According to DFT (r2SCAN), the (010) surface of cobalt aluminum silicide CoAl2Si2 (space group C2/m) (terminated by CoAl2Si2 over CoAl2Si2) has a γ_surf of 1.33 J m⁻².

According to DFT (r2SCAN), a neutral Cs vacancy in Cs2CaF4 (space group I4/mmm) (Cs-rich) has a formation energy of the unrelaxed defect of 7.07 eV and a net moment change of 1 μB.